Computed values

PdTe5 [C2/m] ((001) plane strained biaxially by +2%) was studied in HSE, where its calculated band gap equals 0.00 eV.